Q: What does r2SCAN+rVV10 give for an α-In2Se3-type monolayer of Ga2Se2Te (Se-Ga-Se-Ga-Te from the bottom) (the polar form is the one with its fourfold metal below, lowest form kept from a search in a 2×2 cell, on the polar form's lattice, space group Cm) (remark: not checked against measurements; the gap closes away from the polar form, so it's sensitive to the k-mesh; only roughly relaxed, and may have returned to the polar or another known form)?
A: The total-energy difference E − E(polar) is -90.00 meV per 5-atom cell.

Q: What does HSE06 on r2SCAN+rVV10 geometries give for an α-In2Se3-type monolayer of Ga2SSe2 (S-Ga-Se-Ga-Se from the bottom) (polarization-flipped form with the fourfold metal on top, at the lattice of the polar form with the fourfold metal at the bottom) (remark: not checked against measurements)?
A: The total-energy difference E − E(polar) is 34.80 meV per 5-atom cell and the out-of-plane electrostatic potential difference Δφ, vacuum above minus below is 1.638 V.